Within PBEsol, fully quasi-harmonic, Ti2CS (P63/mmc) is found to have an average linear CTE at room temperature from full quasi-harmonic PBEsol calculations of 7.1 ppm/K. Experiment gives it a linear thermal expansion coefficient of 9.3 10⁻⁶/K (211 MAX phase, polycrystal, dilatometry).

Within r²SCANh, KPb2SbTe4 (C2/m) is found to have a mean atomic volume of 35.8 A^3/atom.

Within r²SCAN, of the electrons alone, at long wavelengths, trigonal potassium hexafluorogermanate is found to have a Δn of 0.012 and an index of refraction (n) of 1.434. When it is measured, the refractive index is 1.381 (single crystal, at 589 nm, along c).

Within DFT-r2SCAN, titanium tin carbide (P-6m2, #187) is found to have a magnetic moment per atom of 0.00 μB per atom.